Simulation summary

* SiF3CH3* on TiSi2(131) (C54 phase, Si/Ti termination, cell with a < b < c): RPBE//rev-vdW-DF2 (remark: the same calculation in rev-vdW-DF2 missed its lab check) binding energy to the surface (negative if bound) -0.19 eV, formation energy ΔEf with respect to gaseous CH4, SiH4, HF and H2 -3.56 eV
* octafluorocyclobutane adsorbed on Ge(100)-(2×1), with one OH and one H on each dimer, and every OH on the same side of the row, coverage 0.78 × 10¹⁴ cm⁻², molecular state: rev-vdW-DF2//r2SCAN+rVV10 (remark: not checked against measurements) ΔE_ads (negative means binding) -0.35 eV
* CoCp(CO)2 adsorbed on bare rutile TiO2(110), coverage 0.87 per nm², intact: ωB97M-V//r2SCAN+rVV10 (remark: not checked against measurements; depends on the slab's thickness) ΔE_ads (negative means binding) -1.10 eV
* AlH3(N(CH3)3) adsorbed on Al-terminated γ-TiAl(110) precovered with 3.7 N(CH3)2 per nm², surface cell area 1.37 nm²: rev-vdW-DF2 (remark: this method missed its lab check on clean surfaces; the layer rearranges into a higher form than its reference, and a lower one may exist; an adsorbed state may be short-lived) binding energy to the surface (negative if bound) -1.30 eV, coverage-induced change in adsorption energy from the clean surface (positive if weaker) 0.60 eV
* amorphous HfO2 with 6.7 F per nm², with adsorbed C2H4, coverage 0.84 × 10¹⁴ cm⁻², molecular state: RPBE-D3//r2SCAN+rVV10 (remark: not checked against measurements; one small patch, and a learned potential made the glass; the surface is metastable, as it has a lower form) ΔE_ads (negative means binding) -0.52 eV
* H2O adsorbed on Ru(0001) already carrying 11.8 F adatoms per square nanometre, surface cell area 1.02 nm²: optB88-vdW//rev-vdW-DF2 (remark: the same calculation in rev-vdW-DF2 missed its lab check on clean surfaces) binding energy to the surface (negative if bound) -1.47 eV, coverage-induced change in adsorption energy from the clean surface (positive if weaker) -0.87 eV
* SiHCl3 at Si-terminated WSi2(112) (tetragonal polymorph) precovered by 9.6 CO per nm², surface cell area 1.24 nm²: r2SCAN+rVV10//rev-vdW-DF2 (remark: the same calculation in rev-vdW-DF2 missed its lab check on clean surfaces; the surface itself rearranges; the layer rearranges into a lower form than its reference; the layer has a lower arrangement that the search missed; the search may have missed a lower arrangement of the layer; may include a further rebuilding of the surface; the layer is metastable) binding energy to the surface (negative if bound) -0.48 eV, coverage-induced change in adsorption energy from the clean surface (positive if weaker) -0.07 eV
* AlH2(2,4-pentanedionato) on the Al-terminated (100) facet of NiAl, acac: acetylacetonate: optB88-vdW//rev-vdW-DF2 (remark: the same calculation in rev-vdW-DF2 missed its lab check; a bond is so stretched that an adsorbate may be little more than its pieces) binding energy to the surface (negative if bound) -3.78 eV, ΔEf [Al(s), CH4(g), H2O(g), H2(g) reference] 0.11 eV
* monatomic iodine adsorbed on the (111) facet of NiSi terminated by both Ni and Si after uptake of 13.0 oxygen adatoms per square nanometer, surface cell area 1.16 nm²: RPBE//rev-vdW-DF2 (remark: the same calculation in rev-vdW-DF2 missed its lab check on clean surfaces; the surface itself rearranges; the layer rearranges into a lower form than its reference; may include a further rebuilding of the surface) binding energy to the surface (negative if bound) -0.75 eV, coverage-induced change in adsorption energy from the clean surface (positive if weaker) 1.58 eV
* Ir(CH2CHCH2)3(ads) on CH2CHCH2-precovered Ir(111) with a CH2CHCH2 areal density of 3.1 × 10^14 cm⁻², surface cell area 1.61 nm²: rev-vdW-DF2 (remark: this method missed its lab check on clean surfaces) binding energy to the surface (negative if bound) -0.91 eV, coverage-induced change in adsorption energy from the clean surface (positive if weaker) 0.45 eV
* CH3 adsorbed on the Si-terminated (111) face of CoSi2 after preadsorption of 1.8 PF3 species per nm², surface cell area 1.12 nm²: rev-vdW-DF2 (remark: this method missed its lab check on clean surfaces) binding energy to the surface (negative if bound) -2.32 eV, coverage-induced change in adsorption energy from the clean surface (positive if weaker) 0.03 eV
* RuCl4 adsorption on the Ru/Si-terminated CsCl-type RuSi(110) surface bearing 12.3 H per nm², surface cell area 0.97 nm²: r2SCAN+rVV10//rev-vdW-DF2 (remark: the same calculation in rev-vdW-DF2 missed its lab check on clean surfaces; the surface itself rearranges; the layer rearranges into a higher form than its reference, and a lower one may exist; may be bound too weakly, as this method favours another spin) binding energy to the surface (negative if bound) -2.14 eV, coverage-induced change in adsorption energy from the clean surface (positive if weaker) 2.46 eV
* CoCp2 adsorbed on Si(100)-(2×1), with one NH2 and one H on each dimer, and every NH2 on the same side of the row, coverage 0.85 × 10¹⁴ cm⁻², molecular state: rev-vdW-DF2//r2SCAN+rVV10 (remark: not checked against measurements) ΔE_ads (negative means binding) -0.58 eV
* SiHCl3 on Co/Si-terminated CoSi(100) with 0.6 iPr-dad nm⁻² preadsorbed, 1.56 nm² cell, iPr-dad: 1,4-diisopropyl-1,4-diazabutadiene: r2SCAN+rVV10//rev-vdW-DF2 (remark: the same calculation in rev-vdW-DF2 missed its lab check on clean surfaces; the energy of spin polarization is rev-vdW-DF2's; the slab's lower magnetic state isn't used) binding energy to the surface (negative if bound) -2.03 eV
* Ni(acac)2 adsorbed on Al-terminated Ni2Al3(10-11), acac: acetylacetonate: optB88-vdW//rev-vdW-DF2 (remark: the same calculation in rev-vdW-DF2 missed its lab check) binding energy to the surface (negative if bound) -5.76 eV, ΔEf [Ni(s), CH4(g), H2O(g), H2(g) reference] 5.02 eV
* HNMe2 adsorbed on α-quartz SiO2(0001) with 9.7 F per nm², coverage 0.70 × 10¹⁴ cm⁻², molecular state: RPBE-D3//r2SCAN+rVV10 (remark: not checked against measurements) ΔE_ads (negative means binding) -0.67 eV
* SiH2I2 adsorbed on Si-terminated MnP-type RhSi(011) (axes b < a < c) precovered with 12.6 Si per nm², surface cell area 1.58 nm²: r2SCAN+rVV10//rev-vdW-DF2 (remark: the same calculation in rev-vdW-DF2 missed its lab check on clean surfaces; the search may have missed a lower arrangement of the layer) binding energy to the surface (negative if bound) -0.66 eV
* Zr(NEtMe)4 adsorbed on GaN(0001), with NH2 on three in four of the top Ga atoms and NH3 on the rest, coverage 0.95 × 10¹⁴ cm⁻², molecular state: HSE06-D3//r2SCAN+rVV10 (remark: not checked against measurements; the slab has an unscreened polarization field) ΔE_ads (negative means binding) -1.00 eV
* HF adsorbed on Al-terminated Al3Ti(110) precovered with 15.0 F per nm², 1.4 nm² cell: r2SCAN+rVV10//rev-vdW-DF2 (remark: the same calculation in rev-vdW-DF2 missed its lab check on clean surfaces; the surface itself rearranges; the layer rearranges into a lower form than its reference; may include a further rebuilding of the surface) binding energy to the surface (negative if bound) -0.26 eV, coverage-induced change in adsorption energy from the clean surface (positive if weaker) 0.01 eV
* CF2 on unpassivated TiC(100), coverage 0.82 × 10¹⁴ cm⁻², molecular state: r2SCAN+rVV10 (remark: this method missed its lab check) ΔE_ads (negative means binding) -2.57 eV
* Al(N(CH3)2)3 adsorbed on Al/Ru-terminated RuAl(110): r2SCAN+rVV10//rev-vdW-DF2 (remark: the same calculation in rev-vdW-DF2 missed its lab check; the slab's lower magnetic state isn't used) binding energy to the surface (negative if bound) -3.32 eV, ΔEf [Al(s), CH4(g), NH3(g), H2(g) reference] 2.41 eV
* PH3 on β-Si3N4(0001) with 6.0 Cl and 6.0 NH per nm², coverage 0.67 × 10¹⁴ cm⁻², molecular state: HSE06-D3//r2SCAN+rVV10 (remark: not checked against measurements) ΔE_ads (negative means binding) -0.21 eV
* Al(N(CH3)2)3 adsorbed on Al-terminated θ-CuAl2(001) precovered with 2.2 hfac per nm², 1.83 nm² cell, hfac: hexafluoroacetylacetonate: rev-vdW-DF2 (remark: this method missed its lab check on clean surfaces; the surface itself rearranges; the layer rearranges into a higher form than its reference, and a lower one may exist; the layer has a lower arrangement that the search missed; the search may have missed a lower arrangement of the layer) binding energy to the surface (negative if bound) -1.33 eV
* Sn(NMe2)4 adsorbed on bare bixbyite Y2O3(111), coverage 0.52 × 10¹⁴ cm⁻², molecular state: RPBE-D3//r2SCAN+rVV10 (remark: not checked against measurements) ΔE_ads (negative means binding) -2.46 eV
* SiHCl3 at Si-terminated MoSi2(112) (tetragonal polymorph) precovered by 2.4 (CH3)3CN per nm², surface cell area 1.65 nm²: rev-vdW-DF2 (remark: this method missed its lab check on clean surfaces) binding energy to the surface (negative if bound) -0.37 eV
* atomic Cl adsorbed on Si-terminated NiSi2(111) precovered with 3.5 CH3 per nm², 1.15 nm² cell: r2SCAN+rVV10//rev-vdW-DF2 (remark: the same calculation in rev-vdW-DF2 missed its lab check on clean surfaces) binding energy to the surface (negative if bound) -3.60 eV, coverage-induced change in adsorption energy from the clean surface (positive if weaker) 0.07 eV
* Si2Cl6 on hydroxylated wz-ZnO(0001) with 5.6 nm⁻² bridging OH, coverage 0.92 × 10¹⁴ cm⁻², molecular state: RPBE-D3//r2SCAN+rVV10 (remark: not checked against measurements; the slab has an unscreened polarization field; at best metastable, as a reacted form is lower in r2SCAN+rVV10; a bond of the surface opens) ΔE_ads (negative means binding) -1.92 eV
* PF3 adsorbed on an IrSi(011) slab (axes b < a < c), Si-terminated and precovered with 10.2 P per nm², surface cell area 1.57 nm²: rev-vdW-DF2 (remark: this method missed its lab check on clean surfaces; the surface itself rearranges; the layer rearranges into a higher form than its reference, and a lower one may exist) binding energy to the surface (negative if bound) -0.52 eV, coverage-induced change in adsorption energy from the clean surface (positive if weaker) 0.78 eV
* acetic acid adsorbed on hydroxylated α-Al2O3(0001), with 5.1 terminal OH and 5.1 bridging OH per nm², coverage 0.73 × 10¹⁴ cm⁻², molecular state: HSE06-D3//r2SCAN+rVV10 (remark: not checked against measurements; a bond of the surface opens) ΔE_ads (negative means binding) -1.41 eV
* SiH3(NiPr2) on Cl-terminated Si0.5Ge0.5(100)-(2×1), with one Cl per dimer atom, coverage 0.82 × 10¹⁴ cm⁻², molecular state: ωB97M-V//r2SCAN+rVV10 (remark: not checked against measurements; one random arrangement of the alloy; at best metastable, as a reacted form is lower in r2SCAN+rVV10) ΔE_ads (negative means binding) -0.49 eV
* HBr on AlN(0001) covered by F at three-quarters of a monolayer, counted per top Al atom, coverage 1.00 × 10¹⁴ cm⁻², molecular state: r2SCAN+rVV10 (remark: not checked against measurements; the slab has an unscreened polarization field; at best metastable, as a reacted form is lower in r2SCAN+rVV10; a bond of the surface opens) ΔE_ads (negative means binding) -1.13 eV
* WCl5 adsorbed on bare Cu(100), coverage 0.99 per nm², intact: vdW-DF2 (remark: the same calculation in r2SCAN+rVV10 missed its lab check) ΔE_ads (negative means binding) -1.41 eV